Relaxed structures from a DFT study of P substituting for Cu at the metastable form of the coincidence interface of Al-terminated θ-CuAl2(001) with Ta-terminated WC-type TaN(0001)

They can include metastable forms and reference structures, such as a clean host or a free molecule. Learned potentials proposed many of the starting structures, and made any amorphous part.

A periodic cell (Al62Cu31N45Ta60), relaxed in r2SCAN with the first 48 atoms held:
198
Lattice="6.0007 6.0007 0 -12.0015 6.0007 0 -0.606 -0.1212 23.9864" pbc="T T T"
Cu -1.66 2.664 0.039
Cu 0.031 4.351 0.043
Al -8.391 5.079 0.221
Al -3.814 6.517 0.208
Al -0.982 6.486 0.233
Al 1.763 6.913 0.218
Al -7.09 9.76 0.18
Al -3.794 3.675 0.252
Al -6.525 7.131 0.318
Al -4.448 9.22 0.32
Al 0.665 2.027 0.424
Al 2.387 4.179 0.419
Al 4.504 6.298 0.414
Al -0.2 8.895 1.339
N -9.244 5.205 20.308
N -4.458 6.418 20.344
N -7.236 7.208 20.335
N -5.248 9.198 20.336
N -0.849 2.811 20.407
N -3.647 3.6 20.357
N -6.449 4.395 20.377
N 1.171 4.793 20.398
N -1.64 5.608 20.356
N -12.043 5.995 20.354
N 3.167 6.791 20.399
N 0.359 7.603 20.383
N -10.034 8.004 20.353
N -2.434 8.411 20.378
N -8.046 10.007 20.364
Ta -4.007 1.992 21.831
Ta -2.058 4.021 21.84
Ta -4.83 4.807 21.794
Ta -7.667 5.622 21.779
Ta -0.032 5.969 21.827
Ta -10.415 6.375 21.762
Ta -2.847 6.792 21.793
Ta -8.406 8.381 21.798
Ta -3.663 9.628 21.781
Ta -6.42 10.367 21.802
Ta -1.217 1.165 21.878
Ta 0.796 3.179 21.876
Ta 2.786 5.175 21.927
Ta -5.641 7.603 21.858
Ta -0.816 8.777 21.917
Cu -6.507 4.689 23.848
Cu -2.725 8.471 23.845
Cu -11.469 5.581 23.948
Cu -9.609 7.434 23.943
Cu -5.808 10.923 1.945
Cu -2.846 2.015 1.974
Cu -5.322 5.349 2.035
Cu 0.624 5.537 1.974
Cu -8.273 8.486 1.95
Cu -2.625 8.044 2.056
Al -1.343 3.992 2.474
Al -9.708 6.354 2.519
Al -0.593 1.198 3.024
Al 1.427 3.236 3.012
Al -7.74 4.379 3.186
Al -6.508 7.289 3.231
Al -4.558 9.202 3.245
Al -3.286 5.981 3.325
Al -7.687 10.345 3.35
Al -4.575 3.237 3.359
Al 2.458 6.179 3.401
Al -0.541 7.286 3.395
Cu 0.337 5.171 4.326
Cu -8.664 8.157 4.291
Cu -5.527 11.269 4.311
Cu -2.555 2.276 4.354
Cu -5.615 5.267 4.369
Cu -2.583 8.248 4.448
Al -0.532 3.141 5.524
Al -7.684 6.204 5.522
Al -10.671 7.256 5.535
Al -4.625 7.297 5.506
Al -6.622 9.163 5.497
Al -6.549 3.213 5.556
Al 2.396 4.23 5.572
Al -1.747 6.164 5.633
Al 4.39 6.237 5.564
Al 1.368 7.297 5.626
Al -3.546 10.289 5.608
Al -3.593 4.287 5.682
Cu -2.578 2.246 6.749
Cu 0.37 5.144 6.726
Cu -8.7 8.204 6.731
Cu -5.658 11.258 6.74
Cu -5.581 5.317 6.76
Cu -2.621 8.284 6.978
Al -5.023 8.952 7.618
Al -7.635 4.562 7.667
Al -0.451 7.218 7.668
Al -7.786 10.301 7.803
Al -1.784 4.36 7.973
Al 1.246 3.201 8.128
Al -4.729 3.411 8.094
Al 2.312 6.206 8.094
Al -9.751 6.319 8.143
Al -3.793 6.363 8.125
Al -6.775 7.103 8.065
Al -0.646 1.114 8.28
Cu -2.724 2.316 9.057
Cu 0.105 5.372 9.124
Cu -3.339 9.726 9.08
Cu -5.667 10.831 9.114
Cu -8.602 8.369 9.165
Cu -0.938 8.87 9.189
Al -0.877 2.873 10.749
Al 0.432 7.446 10.714
Al -7.806 10.145 10.718
Al -6.48 4.492 10.833
Al 1.431 4.601 10.847
Al -1.677 5.582 10.809
Al -4.432 6.376 10.772
Al -7.22 7.155 10.798
Al -10.274 7.869 10.811
Al -5.153 9.139 10.822
Al -3.687 3.604 10.853
Al -9.416 5.293 10.89
Al 3.252 6.769 10.868
Al -2.47 8.344 10.925
Cu -0.163 0.202 10.987
Ta -4.035 1.977 13.106
Ta 0.773 3.193 13.107
Ta -2.02 3.984 13.104
Ta -4.825 4.788 13.099
Ta 2.796 5.192 13.105
Ta -7.637 5.594 13.088
Ta -0.017 5.981 13.118
Ta -10.426 6.405 13.147
Ta -2.82 6.774 13.111
Ta -5.616 7.589 13.083
Ta -8.424 8.408 13.082
Ta -0.811 8.785 13.114
Ta -3.613 9.596 13.148
Ta -6.401 10.397 13.114
Ta -1.226 1.209 13.161
N -0.837 2.81 14.598
N -3.64 3.596 14.574
N -6.436 4.399 14.567
N 1.177 4.797 14.581
N -9.232 5.206 14.586
N -1.627 5.601 14.579
N -12.04 6.005 14.588
N -4.436 6.402 14.572
N 3.166 6.799 14.592
N -7.237 7.211 14.554
N 0.364 7.589 14.583
N -10.03 8.016 14.579
N -2.421 8.391 14.577
N -5.233 9.201 14.575
N -8.026 10.003 14.569
Ta -1.233 1.2 16.035
Ta -4.033 1.995 16.023
Ta 0.77 3.202 16.027
Ta -2.033 3.998 16.022
Ta -4.832 4.795 16.012
Ta 2.77 5.198 16.027
Ta -7.629 5.599 16.005
Ta -0.028 5.995 16.023
Ta -10.432 6.403 16.019
Ta -2.829 6.795 16.016
Ta -5.631 7.598 16.004
Ta -8.429 8.401 16.006
Ta -0.828 8.795 16.018
Ta -3.628 9.596 16.014
Ta -6.431 10.399 16.014
N -0.836 2.803 17.487
N -3.637 3.598 17.474
N -6.436 4.397 17.466
N 1.166 4.801 17.486
N -9.234 5.201 17.456
N -1.634 5.6 17.475
N -12.041 6.004 17.471
N -4.437 6.401 17.462
N 3.163 6.801 17.488
N -7.235 7.203 17.455
N 0.365 7.6 17.48
N -10.037 8.009 17.467
N -2.43 8.399 17.469
N -5.237 9.2 17.459
N -8.039 10.005 17.468
Ta -1.237 1.201 18.948
Ta -4.037 1.995 18.937
Ta 0.763 3.2 18.945
Ta -2.036 3.998 18.932
Ta -4.837 4.797 18.918
Ta 2.765 5.199 18.948
Ta -7.633 5.597 18.903
Ta -0.032 5.999 18.936
Ta -10.438 6.402 18.904
Ta -2.834 6.799 18.918
Ta -5.636 7.599 18.91
Ta -8.436 8.401 18.912
Ta -0.834 8.798 18.941
Ta -3.633 9.597 18.905
Ta -6.438 10.4 18.915

A slab (Al62Cu30N45PTa60), relaxed in r2SCAN with the first 48 atoms held:
198
Lattice="6.0007 6.0007 0 -12.0015 6.0007 0 0 0 35.87" pbc="T T F"
N 1.967 2.003 13.746
N -9.244 5.205 13.701
N -1.64 5.608 13.749
N 5.959 5.995 13.748
N -4.458 6.418 13.737
N -7.236 7.208 13.728
N -5.248 9.198 13.729
N -0.849 2.811 13.8
N -3.647 3.6 13.75
N 3.955 4.006 13.758
N -6.449 4.395 13.77
N 1.171 4.793 13.791
N 3.167 6.791 13.792
N 0.359 7.603 13.777
N -2.434 8.411 13.771
Ta -2.058 4.021 15.233
Ta -4.83 4.807 15.187
Ta -7.667 5.622 15.172
Ta -0.032 5.969 15.22
Ta -10.415 6.375 15.155
Ta -2.847 6.792 15.186
Ta 1.994 7.993 15.224
Ta -8.406 8.381 15.191
Ta -3.663 9.628 15.174
Ta -6.42 10.367 15.196
Ta -1.217 1.165 15.271
Ta 0.796 3.179 15.269
Ta 2.786 5.175 15.32
Ta -5.641 7.603 15.251
Ta -0.816 8.777 15.311
Cu -6.507 4.689 17.241
Cu -2.725 8.471 17.238
Cu -9.609 7.434 17.337
Cu -5.468 11.582 17.341
Cu -2.266 2.542 17.418
Cu -0.575 4.23 17.422
Al -4.4 3.554 17.631
Al -8.997 4.958 17.6
Al -4.42 6.395 17.588
Al -1.588 6.365 17.612
Al 1.157 6.792 17.597
Al -7.696 9.639 17.56
Al -7.13 7.01 17.697
Al -5.054 9.099 17.7
Al 0.059 1.906 17.804
Al 1.781 4.058 17.799
Al 3.898 6.176 17.794
Al -0.806 8.773 18.719
P -0.109 0.08 4.667
Ta -1.284 1.244 6.489
Ta 0.764 3.205 6.509
Ta -2.055 4.018 6.521
Ta -4.845 4.805 6.511
Ta 2.756 5.198 6.511
Ta -7.632 5.602 6.512
Ta -0.033 5.995 6.514
Ta -10.412 6.409 6.476
Ta -2.843 6.806 6.505
Ta -5.641 7.594 6.512
Ta 1.944 8.016 6.522
Ta -8.429 8.391 6.517
Ta -0.844 8.805 6.507
Ta -3.635 9.597 6.508
Ta -6.449 10.374 6.476
N 5.953 6.009 7.941
N 1.958 2.01 7.986
N -0.845 2.817 7.995
N -3.646 3.606 7.992
N 3.953 4.004 7.987
N -6.441 4.401 7.985
N 1.163 4.799 7.977
N -9.235 5.198 7.981
N -1.642 5.607 7.988
N -4.44 6.402 7.985
N 3.144 6.806 7.996
N -7.241 7.202 7.985
N 0.355 7.604 7.99
N -2.444 8.407 7.977
N -5.238 9.197 7.982
Ta -1.241 1.201 9.407
Ta 0.762 3.2 9.412
Ta -2.037 3.999 9.418
Ta -4.837 4.797 9.41
Ta 2.763 5.2 9.414
Ta -7.637 5.597 9.403
Ta -0.036 5.999 9.416
Ta -10.442 6.4 9.388
Ta -2.835 6.798 9.407
Ta -5.636 7.598 9.404
Ta 1.963 7.998 9.419
Ta -8.439 8.4 9.407
Ta -0.836 8.797 9.411
Ta -3.637 9.599 9.398
Ta -6.439 10.403 9.391
N -9.243 5.202 10.848
N 1.956 2.006 10.858
N -0.84 2.801 10.877
N -3.64 3.599 10.874
N 3.958 4.007 10.862
N -6.44 4.396 10.864
N 1.161 4.801 10.879
N -1.637 5.602 10.871
N 5.955 6.005 10.853
N -4.44 6.402 10.861
N 3.161 6.801 10.879
N -7.24 7.203 10.857
N 0.359 7.601 10.876
N -2.437 8.402 10.863
N -5.243 9.204 10.853
Ta -1.239 1.2 12.334
Ta 0.761 3.2 12.335
Ta -2.037 3.998 12.326
Ta -4.839 4.797 12.313
Ta 2.763 5.199 12.339
Ta -7.637 5.597 12.297
Ta -0.034 5.999 12.329
Ta -10.442 6.402 12.29
Ta -2.836 6.801 12.312
Ta -5.639 7.6 12.305
Ta 1.962 7.996 12.331
Ta -8.439 8.402 12.305
Ta -0.837 8.798 12.334
Ta -3.637 9.599 12.296
Ta -6.441 10.401 12.303
Cu -3.442 1.896 19.331
Cu 0.051 5.397 19.342
Cu -8.826 8.339 19.337
Cu -6.379 10.781 19.327
Cu -5.912 5.189 19.434
Cu -3.214 7.878 19.438
Al -1.898 3.856 19.831
Al -10.271 6.233 19.875
Al -1.131 1.063 20.378
Al 0.894 3.105 20.393
Al -8.301 4.278 20.583
Al -7.068 7.121 20.636
Al -5.141 9.058 20.634
Al -5.16 3.086 20.737
Al -3.852 5.818 20.719
Al 1.931 6.029 20.723
Al -1.115 7.131 20.741
Al 3.784 4.189 20.751
Cu -3.071 2.156 21.666
Cu -0.181 5.065 21.694
Cu -9.165 8.028 21.685
Cu -6.063 11.138 21.69
Cu -6.137 5.118 21.795
Cu -3.148 8.116 21.8
Al -1.054 3.036 22.846
Al 0.834 1.135 22.881
Al 1.882 4.125 22.909
Al 3.872 6.084 22.914
Al -4.084 4.178 23.026
Al -8.189 6.048 22.994
Al -2.201 6.072 23.032
Al -5.176 7.139 22.982
Al 0.812 7.17 22.953
Al -7.077 9.065 22.982
Al -1.104 9.09 22.961
Al -4.088 10.174 22.99
Cu -3.104 2.118 24.06
Cu -0.151 5.107 24.1
Cu -9.164 8.112 24.107
Cu -6.125 5.124 24.219
Cu -3.149 8.122 24.198
Cu -6.117 11.134 24.153
Al -2.205 4.181 25.244
Al 1.909 6.077 25.235
Al -1.071 1.184 25.261
Al -5.175 3.064 25.319
Al 0.785 3.062 25.252
Al -8.156 4.156 25.28
Al 3.808 4.173 25.281
Al -10.078 6.065 25.345
Al -7.147 7.152 25.303
Al -1.082 7.203 25.335
Al -5.22 9.088 25.308
Al -4.099 6.088 25.393
Cu -3.124 2.13 26.517
Cu -0.192 5.144 26.548
Cu -9.149 8.146 26.589
Cu -3.222 8.177 26.608
Cu -6.177 5.132 26.73
Cu -6.13 11.093 26.674
Al 0.69 1.295 27.487
Al -3.97 4.143 27.534
Al 1.779 4.214 27.525
Al 3.748 6.133 27.505
Al 0.874 7.135 27.54
Al -1.137 3.129 27.569
Al -9.007 4.834 27.728
Al -2.093 6.152 27.705
Al -0.952 8.944 27.682
Al -7.684 9.575 27.938
Al -7.426 6.921 28.005
Al -4.715 6.656 28.085
Al -5.122 9.288 28.121
Al -2.977 8.367 29.29

A slab (Al62Cu30N45PTa60), relaxed in r2SCAN with the first 48 atoms held:
198
Lattice="6.0007 6.0007 0 -12.0015 6.0007 0 0 0 35.87" pbc="T T F"
N 1.967 2.003 13.746
N -9.244 5.205 13.701
N -1.64 5.608 13.749
N 5.959 5.995 13.748
N -4.458 6.418 13.737
N -7.236 7.208 13.728
N -5.248 9.198 13.729
N -0.849 2.811 13.8
N -3.647 3.6 13.75
N 3.955 4.006 13.758
N -6.449 4.395 13.77
N 1.171 4.793 13.791
N 3.167 6.791 13.792
N 0.359 7.603 13.777
N -2.434 8.411 13.771
Ta -2.058 4.021 15.233
Ta -4.83 4.807 15.187
Ta -7.667 5.622 15.172
Ta -0.032 5.969 15.22
Ta -10.415 6.375 15.155
Ta -2.847 6.792 15.186
Ta 1.994 7.993 15.224
Ta -8.406 8.381 15.191
Ta -3.663 9.628 15.174
Ta -6.42 10.367 15.196
Ta -1.217 1.165 15.271
Ta 0.796 3.179 15.269
Ta 2.786 5.175 15.32
Ta -5.641 7.603 15.251
Ta -0.816 8.777 15.311
Cu -6.507 4.689 17.241
Cu -2.725 8.471 17.238
Cu -9.609 7.434 17.337
Cu -5.468 11.582 17.341
Cu -2.266 2.542 17.418
Cu -0.575 4.23 17.422
Al -4.4 3.554 17.631
Al -8.997 4.958 17.6
Al -4.42 6.395 17.588
Al -1.588 6.365 17.612
Al 1.157 6.792 17.597
Al -7.696 9.639 17.56
Al -7.13 7.01 17.697
Al -5.054 9.099 17.7
Al 0.059 1.906 17.804
Al 1.781 4.058 17.799
Al 3.898 6.176 17.794
Al -0.806 8.773 18.719
Ta -1.244 1.205 6.514
Ta 0.756 3.206 6.514
Ta -2.042 4.003 6.514
Ta -4.841 4.802 6.507
Ta 2.757 5.206 6.515
Ta -7.642 5.603 6.5
Ta -0.041 6.003 6.515
Ta -10.445 6.406 6.503
Ta -2.84 6.802 6.507
Ta -5.642 7.604 6.5
Ta 1.959 8.003 6.515
Ta -8.445 8.406 6.504
Ta -0.84 8.802 6.508
Ta -3.642 9.604 6.5
Ta -6.445 10.406 6.504
N 1.955 2.007 7.98
N -0.843 2.805 7.99
N -3.642 3.603 7.987
N 3.955 4.007 7.981
N -6.442 4.402 7.979
N 1.157 4.805 7.991
N -9.245 5.205 7.973
N -1.641 5.603 7.987
N 5.955 6.007 7.98
N -4.442 6.403 7.978
N 3.157 6.805 7.991
N -7.245 7.206 7.974
N 0.358 7.604 7.989
N -2.441 8.404 7.979
N -5.245 9.206 7.974
Ta -1.239 1.199 9.416
Ta 0.762 3.2 9.416
Ta -2.037 3.998 9.415
Ta -4.837 4.797 9.406
Ta 2.762 5.2 9.418
Ta -7.637 5.598 9.396
Ta -0.036 5.998 9.416
Ta -10.44 6.4 9.399
Ta -2.836 6.798 9.406
Ta -5.637 7.599 9.397
Ta 1.964 7.998 9.416
Ta -8.439 8.401 9.402
Ta -0.836 8.798 9.41
Ta -3.637 9.599 9.396
Ta -6.439 10.401 9.402
N -9.241 5.202 10.847
N 1.957 2.007 10.859
N -0.841 2.802 10.879
N -3.64 3.599 10.87
N 3.957 4.005 10.863
N -6.441 4.398 10.861
N 1.161 4.802 10.88
N -1.638 5.602 10.87
N 5.955 6.005 10.86
N -4.441 6.402 10.858
N 3.16 6.801 10.881
N -7.241 7.203 10.851
N 0.36 7.602 10.876
N -2.436 8.402 10.862
N -5.242 9.202 10.851
Ta -1.239 1.201 12.338
Ta 0.761 3.2 12.337
Ta -2.037 3.999 12.325
Ta -4.84 4.797 12.311
Ta 2.763 5.2 12.34
Ta -7.637 5.597 12.295
Ta -0.035 6 12.33
Ta -10.441 6.402 12.294
Ta -2.837 6.801 12.311
Ta -5.639 7.6 12.303
Ta 1.962 7.997 12.33
Ta -8.439 8.402 12.305
Ta -0.837 8.799 12.333
Ta -3.636 9.598 12.295
Ta -6.441 10.401 12.306
Cu -3.448 1.908 19.347
Cu -8.816 8.344 19.317
Cu -6.39 10.788 19.319
Cu -5.91 5.172 19.436
Cu 0.04 5.394 19.358
Cu -3.22 7.872 19.434
Al -1.902 3.85 19.831
Al -10.273 6.226 19.876
Al -1.156 1.069 20.385
Al 0.874 3.108 20.389
Al -8.311 4.285 20.589
Al -7.071 7.1 20.631
Al -5.151 9.054 20.621
Al 3.747 4.209 20.732
Al -3.866 5.818 20.737
Al -5.181 3.077 20.764
Al 1.893 6.057 20.758
Al -1.127 7.125 20.755
Cu -9.186 8.007 21.63
Cu -3.096 2.166 21.709
Cu -0.204 5.066 21.727
Cu -6.079 11.133 21.669
Cu -6.139 5.104 21.807
Cu -3.16 8.12 21.788
Al 0.806 1.143 22.839
Al -1.076 3.05 22.905
Al 1.848 4.1 22.906
Al 3.837 6.077 22.909
Al -7.09 9.032 22.91
Al -8.187 6.026 22.982
Al -5.18 7.123 22.982
Al 0.78 7.158 23.019
Al -1.143 9.099 23.006
Al -4.094 10.156 22.985
Al -4.105 4.176 23.073
Al -2.209 6.069 23.061
Cu -9.157 8.08 24.025
Cu -3.126 2.1 24.103
Cu -6.152 11.114 24.089
Cu -6.16 5.102 24.248
Cu -0.16 5.09 24.176
Cu -3.182 8.11 24.19
Al 3.801 4.111 25.217
Al -1.053 1.165 25.287
Al 0.83 3.048 25.271
Al 1.909 6.008 25.315
Al -10.117 6.066 25.252
Al -7.127 7.159 25.338
Al -5.229 9.073 25.343
Al -5.236 3.037 25.384
Al -8.208 4.136 25.408
Al -2.191 4.154 25.356
Al -4.129 6.045 25.407
Al -1.135 7.125 25.393
Cu -3.131 2.084 26.459
Cu -9.157 8.092 26.495
Cu -6.175 11.14 26.545
Cu -3.18 8.087 26.612
Cu -6.172 5.13 26.745
Cu -0.164 5.067 26.686
Al 1.936 4.099 27.548
Al -8.379 5.986 27.53
Al 0.857 1.138 27.563
Al -2.264 5.924 27.623
Al 3.78 5.966 27.592
Al -7.253 9.203 27.605
Al -1.025 2.949 27.663
Al 0.861 7.089 27.68
Al -5.417 7.373 27.669
Al -1.011 8.965 27.684
Al -4.231 3.879 27.829
Al -4.278 10.139 27.777
P -3.011 1.915 28.83
Al -3.121 8.151 29.171
Al -4.217 5.817 29.514

A slab (Al62Cu30N45PTa60), relaxed in r2SCAN with the first 48 atoms held:
198
Lattice="6.0007 6.0007 0 -12.0015 6.0007 0 0 0 35.87" pbc="T T F"
N 1.967 2.003 13.746
N -9.244 5.205 13.701
N -1.64 5.608 13.749
N 5.959 5.995 13.748
N -4.458 6.418 13.737
N -7.236 7.208 13.728
N -5.248 9.198 13.729
N -0.849 2.811 13.8
N -3.647 3.6 13.75
N 3.955 4.006 13.758
N -6.449 4.395 13.77
N 1.171 4.793 13.791
N 3.167 6.791 13.792
N 0.359 7.603 13.777
N -2.434 8.411 13.771
Ta -2.058 4.021 15.233
Ta -4.83 4.807 15.187
Ta -7.667 5.622 15.172
Ta -0.032 5.969 15.22
Ta -10.415 6.375 15.155
Ta -2.847 6.792 15.186
Ta 1.994 7.993 15.224
Ta -8.406 8.381 15.191
Ta -3.663 9.628 15.174
Ta -6.42 10.367 15.196
Ta -1.217 1.165 15.271
Ta 0.796 3.179 15.269
Ta 2.786 5.175 15.32
Ta -5.641 7.603 15.251
Ta -0.816 8.777 15.311
Cu -6.507 4.689 17.241
Cu -2.725 8.471 17.238
Cu -9.609 7.434 17.337
Cu -5.468 11.582 17.341
Cu -2.266 2.542 17.418
Cu -0.575 4.23 17.422
Al -4.4 3.554 17.631
Al -8.997 4.958 17.6
Al -4.42 6.395 17.588
Al -1.588 6.365 17.612
Al 1.157 6.792 17.597
Al -7.696 9.639 17.56
Al -7.13 7.01 17.697
Al -5.054 9.099 17.7
Al 0.059 1.906 17.804
Al 1.781 4.058 17.799
Al 3.898 6.176 17.794
Al -0.806 8.773 18.719
Ta -1.244 1.205 6.514
Ta 0.756 3.206 6.514
Ta -2.041 4.003 6.514
Ta -4.841 4.802 6.507
Ta 2.757 5.206 6.514
Ta -7.642 5.603 6.5
Ta -0.041 6.003 6.515
Ta -10.445 6.406 6.503
Ta -2.84 6.802 6.507
Ta -5.642 7.604 6.5
Ta 1.959 8.003 6.515
Ta -8.445 8.406 6.504
Ta -0.84 8.802 6.508
Ta -3.642 9.604 6.5
Ta -6.445 10.406 6.504
N 1.955 2.007 7.98
N -0.843 2.805 7.99
N -3.642 3.603 7.987
N 3.955 4.007 7.981
N -6.442 4.402 7.979
N 1.157 4.805 7.99
N -9.245 5.205 7.973
N -1.641 5.603 7.987
N 5.955 6.007 7.98
N -4.442 6.403 7.978
N 3.157 6.805 7.99
N -7.245 7.206 7.973
N 0.359 7.604 7.988
N -2.441 8.404 7.979
N -5.245 9.206 7.974
Ta -1.239 1.199 9.416
Ta 0.762 3.2 9.416
Ta -2.037 3.998 9.415
Ta -4.837 4.797 9.405
Ta 2.762 5.2 9.417
Ta -7.637 5.598 9.396
Ta -0.036 5.998 9.416
Ta -10.44 6.4 9.399
Ta -2.836 6.798 9.405
Ta -5.637 7.599 9.397
Ta 1.964 7.998 9.416
Ta -8.439 8.401 9.401
Ta -0.836 8.798 9.409
Ta -3.637 9.599 9.396
Ta -6.439 10.401 9.402
N -9.241 5.201 10.846
N 1.957 2.007 10.859
N -0.841 2.802 10.879
N -3.64 3.599 10.87
N 3.957 4.005 10.863
N -6.441 4.398 10.861
N 1.161 4.802 10.88
N -1.638 5.602 10.87
N 5.956 6.005 10.86
N -4.441 6.402 10.858
N 3.16 6.801 10.881
N -7.241 7.203 10.851
N 0.36 7.602 10.876
N -2.436 8.402 10.861
N -5.242 9.202 10.851
Ta -1.239 1.201 12.337
Ta 0.761 3.2 12.336
Ta -2.037 3.999 12.325
Ta -4.84 4.798 12.311
Ta 2.763 5.2 12.34
Ta -7.637 5.597 12.295
Ta -0.035 6 12.329
Ta -10.441 6.402 12.294
Ta -2.837 6.801 12.31
Ta -5.639 7.6 12.303
Ta 1.962 7.997 12.33
Ta -8.439 8.402 12.305
Ta -0.837 8.799 12.333
Ta -3.636 9.598 12.295
Ta -6.441 10.401 12.306
Cu -3.44 1.911 19.33
Cu 0.015 5.408 19.344
Cu -8.804 8.322 19.325
Cu -6.375 10.775 19.315
Cu -5.931 5.174 19.448
Cu -3.207 7.908 19.453
Al -1.921 3.865 19.877
Al -10.256 6.217 19.916
Al -1.14 1.059 20.361
Al 0.895 3.116 20.374
Al -8.291 4.262 20.623
Al -5.143 9.047 20.639
Al -5.154 3.09 20.742
Al 3.762 4.201 20.711
Al -3.9 5.867 20.73
Al 1.912 6.035 20.699
Al -7.05 7.109 20.654
Al -1.114 7.149 20.762
Cu -3.071 2.136 21.672
Cu -0.18 5.064 21.697
Cu -9.173 8.029 21.653
Cu -6.063 11.148 21.661
Cu -6.136 5.099 21.837
Cu -3.146 8.102 21.834
Al 0.828 1.157 22.847
Al -1.06 3.045 22.841
Al 1.88 4.113 22.895
Al 3.854 6.058 22.883
Al 0.806 7.151 22.945
Al -7.06 9.037 22.886
Al -4.047 4.168 23.002
Al -8.175 6.038 23.002
Al -2.196 6.045 23.031
Al -5.17 7.101 23.013
Al -1.127 9.091 23.026
Al -4.062 10.195 22.951
Cu -3.078 2.066 24.084
Cu -0.144 5.087 24.129
Cu -9.155 8.094 24.06
Cu -6.127 11.145 24.092
Cu -3.149 8.097 24.242
Cu -6.144 5.102 24.305
Al 3.829 4.104 25.15
Al -5.109 3.001 25.171
Al -2.118 4.104 25.225
Al 1.9 6.015 25.166
Al -5.222 9.123 25.179
Al -1.028 1.165 25.285
Al 0.822 3.064 25.336
Al -10.082 6.093 25.266
Al -1.098 7.149 25.313
Al -7.103 7.195 25.279
Al -4.072 5.99 25.431
Al -8.225 4.13 25.461
Cu -9.095 8.143 26.544
Cu -3.126 1.945 26.578
Cu -3.432 8.121 26.645
Cu -6.176 11.082 26.581
Cu -0.064 5.192 26.693
Cu -6.059 4.719 26.808
Al -3.643 4.13 27.473
Al 0.413 7.857 27.5
Al -1.099 3.059 27.559
Al -7.999 6.115 27.605
Al -10.944 6.968 27.726
Al -6.015 8.57 27.676
Al -4.055 10.416 27.732
Al -2.098 6.36 27.804
P 4.484 6.586 27.844
Al 3.929 4.049 27.869
Al 2.081 5.981 27.915
Al 1.385 3.514 28.053
Al -1.65 9.294 28.128
Al -4.834 6.313 28.198
Al -3.714 8.308 29.364
